Calculated properties

hydrogenated a-SiCN containing 39 atom % H (Si36N22C28H54 supercell), reaction Si-C + HCl → Si-Cl + H-C of one molecule with one Si-C bond, at one 1.89 Å bond picked for a low transition state and for a low product, with the attacked Si bonded to 1 H, 1 N and 2 C, and the leaving C to 1 H and 3 Si at angles of 90°, 110° and 146° to the bond by r²SCAN+rVV10 (remark: this method missed its lab check on reaction energies; the glass is a bond-switching model) => free energy of reaction (each gas at 1 bar, 25 °C) -1.56 eV, free energy of reaction (each gas at 1 bar, 400 °C) -0.99 eV, free energy of reaction (each gas at 1 bar, 900 °C) -0.25 eV
organosilicate glass (SiCOH) with two methyl groups to three Si (modelled as Si27C18O45H54), reaction Si-O + HF → Si-F + H-O of one molecule with one Si-O bond, at one 1.61 Å bond picked as typical, with the attacked Si bonded to 4 O, and the leaving O to 2 Si at an angle of 145° to the bond by r²SCAN+rVV10 (remark: this method missed its lab check on reaction energies; the glass is a bond-switching model) => free energy of reaction (each gas at 1 bar, 25 °C) 0.10 eV, free energy of reaction (each gas at 1 bar, 400 °C) 0.65 eV, free energy of reaction (each gas at 1 bar, 900 °C) 1.36 eV